Computed values

formula; case; method; remark; result
Ta at the Σ3 (110) twist grain boundary in bcc Mo; one solute atom per 0.84 nm²; DFT (PBEsol); the same calculation in r2SCAN missed its lab check; segregation energy at the most stable site, relative to a substitutional site in bulk Mo (negative = favorable segregation) 0.06 eV
Cu at the coincidence interface of Mo(110) with N-terminated TiN(111); substituting on the most open Mo site, one solute atom per 0.98 nm², matched at 14:13 surface cells, rotated by 0.8°, TiN strained by 0.2% and -2.7%; r2SCAN meta-GGA; "not checked against measurements; an idealized interface, with no sites tried inside the TiN"; energy change on moving the solute from a substitutional site in bulk Mo to the segregation site -0.25 eV